First-principles data

| Formula | System | Method | Remark | Result |
|---|---|---|---|---|
| *CHCHC + *O → *CCHC + *OH on Ru(0001) | - | harmonic transition-state theory on rev-vdW-DF2 | this method missed its lab check on barriers | log10 k_fwd (s⁻¹ per site, unit coverages) at 200 °C -3.8; log10 k_fwd (s⁻¹ per site, unit coverages) at 300 °C -0.8; log10 k_fwd (s⁻¹ per site, unit coverages) at 400 °C 1.4; 300 °C reverse rate constant per site at unit coverages, log10(k/s⁻¹) 5.7 |
| hydrogenated amorphous silicon carbonitride (SiCN:H) with 39% H (modelled as Si36N22C28H54) | reaction Si-C + HF → Si-F + H-C of one molecule with one Si-C bond, at one 1.87 Å bond picked for a low transition state, with the attacked Si bonded to 4 C, and the leaving C to 1 H and 3 Si at angles of 85°, 104° and 123° to the bond, with the molecule beside it, before it reacts | r2SCAN+rVV10 | the glass is a bond-switching model | QTAIM charge of the attacked Si center 2.68 e; net Bader charge on the departing C -2.08 e; q_Bader(F of the molecule) -0.81 e; Bader effective charge of the H atom that undergoes transfer 0.71 e |